Computed values

We ran r2SCAN+U fit to orders on Mn2O3 (manganese(III) oxide) (Pca2_1, #29) (transition: Néel) and found that its Curie-Weiss temperature by the fit to orders is 172 K. In experiments on Mn2O3 (γ, I41/amd), the Curie-Weiss temperature is -150 K (approximate).
When UAs2 (uranium diarsenide) (Cmmm, #65) is calculated with HSE06, the energy of formation is -0.8 eV/atom. Experimentally, UAs2 (P4/nmm) has a formation enthalpy of -251 kJ/mol, or -0.8671 eV/atom (298 K).